{"formula": "anatase TiO2 with 1 Y for Ti and 1 Cl for O in 16 formula units", "case": "lowest arrangement found, stress-free, space group Pm, the ideal anatase cell's axes a ≤ b", "xc": "DFT (LDA)", "remark": "the same calculation in PBEsol on the r2SCAN+rVV10 structure missed its lab check; its symmetry isn't settled; one mode may be slightly unstable", "ε∞,aa": 6.56, "ε∞ along b": 6.50, "ε^∞_cc": 6.09}
{"formula": "gaseous TaOF2", "case": "name: difluorooxotantalum", "xc": "ωB97X-D3(BJ)", "Hirshfeld partial charge on tantalum [e]": 0.88, "Hirshfeld partial charge on oxygen [e]": -0.40, "Hirshfeld charge q(F) per atom [e]": -0.24, "Hirshfeld spin population on the Ta atom": 0.99, "Hirshfeld spin population on the O atom": -0.01, "Hirshfeld spin population ρ_spin of each F": 0.01}
{"formula": "LaAlGe (lanthanum aluminum germanide)", "sg": "I4_1md, No. 109", "case": "r2SCAN-relaxed structure", "xc": "LAK", "average carrier speed at the Fermi level [×10⁵ m/s]": 4.83}
{"formula": "reaction Al(N(CH3)2)2* → Al(N(CH3)2)* + N(CH3)2* on Al-terminated θ-CuAl2(001) precovered with 13.7 O per nm²", "case": "A = 1.46 nm²", "xc": "optB88-vdW//rev-vdW-DF2", "remark": "the same calculation in rev-vdW-DF2 missed its lab check on clean surfaces' barriers; the layer has a lower arrangement that the search missed; the saddle has no imaginary mode on a rigid slab; the surface itself rearranges; the layer rearranges into a lower form than its reference; may include a further rebuilding of the surface", "TS energy shift, covered minus clean surface, gas-referenced [eV]": -1.65}
{"formula": "gaseous Sc(thd)3", "case": "thd: 2,2,6,6-tetramethyl-3,5-heptanedionato", "xc": "PBE0-D3(BJ)", "shortest Sc-O bond length (center to ligand) [Å]": 2.072, "longest Sc-O bond length, centre to ligand [Å]": 2.086, "IAO partial charge of the central Sc atom [e]": 1.46, "q_Bader(Sc), central atom [e]": 2.21}
{"formula": "amorphous In-Zn oxide (In:Zn = 1:1)", "case": "In atom (neighbours O at 2.09, 2.11, 2.18 and 2.53 Å; nearest metal Zn at 3.16 Å; 2.14 Å from the defect) with the most spin in its sphere at an O vacancy (charge +1; the missing O was bonded to 3 In and 1 Zn; nearest metals In at 2.1 Å, In at 2.5 Å, Zn at 2.6 Å, In at 2.9 Å and Zn at 3.4 Å)", "xc": "DFT (r2SCAN)", "remark": "not checked against measurements; a learned potential made the glass; it may ionize in a larger cell; this method's Ga and In couplings were 30 to 70% too small in two measured radicals; the isotropic part lacks core polarization; this form is never the stable one in HSE06", "a_iso(¹¹⁵In) [MHz]": 4023, "¹¹⁵In hyperfine coupling tensor principal component (smallest in magnitude) [MHz]": 3949, "middle eigenvalue of the In-115 hyperfine matrix (ordered by magnitude) [MHz]": 3952, "strongest principal hyperfine coupling to the indium-115 nucleus [MHz]": 4168}
{"formula": "aqueous cleavage of the Si-H bond of Si(OH)-H on an edge of a ten-atom cage cut from silicon and capped with H, as on a (100) face (a cluster model of silicon) by water", "case": "associative reaction in pure water with 3 more waters included explicitly", "xc": "r2SCAN-D4/SMD//B3LYP-D4", "remark": "this method missed its lab check", "Gibbs free energy of association of the separated reactants into the reactant complex at 25 °C [kJ/mol]": 6.6, "ΔGIM relative to the sum of the isolated reactants (adduct intermediate, T = 25 °C) [kJ/mol]": 74.6, "ΔG‡ of TS2 measured from the separated reactants at 25 °C (Si–H scission and 2 H transfers) [kJ/mol]": 84.6, "G_rel of the product complex (25 °C, reference: infinitely separated reactants) [kJ/mol]": -67.2}
{"formula": "MoO2Br adsorbed on Mo/N-terminated β-Mo2N(001)", "xc": "detailed balance with unit sticking on r2SCAN+rVV10//rev-vdW-DF2", "remark": "the same calculation in rev-vdW-DF2 missed its lab check on binding energies", "desorption rate constant at 200 °C, log10(k/s⁻¹)": -42.1, "desorption rate constant at 300 °C, log10(k/s⁻¹)": -31.5, "desorption rate constant at 400 °C, log10(k/s⁻¹)": -24.0}